## In3AlN2P2 [P3m1]
DFT-PBEsol results
atomic volume: 18.6 Å³ per atom

## cubic ferrosoferric oxide
rSCAN results
net magnetic moment μ: 0.57 Bohr magnetons per atom
experiment: saturation moment per atom 0.586 μB (approximate)

## hafnium platinum nickel silicide (HfPtNi2Si4) [Pm]
DFT-PBEsol results
atomic volume: 14.3 Å³ per atom

## Sr3Fe2MoO9 [C2/m]
PBE+U results
atomic volume: 12.6 Å³ per atom

## beryllium zinc selenide (BeZnSe2) [P3m1], +4.5% shear deformation between [0001] and [11-20]
PET-OMat-S+D3(BJ) (machine-learned potential) results
lowest zone-center optical phonon frequency (negative if imaginary): 68.01 cm⁻¹

## Tl2Al2SO3 [R-3m]
DFT-PBE results
theoretical density: 5.560 g/cm³
mean nearest-neighbor separation: 2.220 Å
a-axis lattice constant: 5.754 Å
unit cell dimension c: 16.96 Å
average distance from the Tl site to its 23 nearest neighbors: 3.732 Å

## magnesium cadmium zinc oxide (MgCdZn2O4) [P3m1]
DFT-PBE results
atomic volume: 13.4 Å³ per atom

## NbO2 [Pa-3]
SCAN results
DOS near EF (about ±0.4 eV): 0.793 states/eV per atom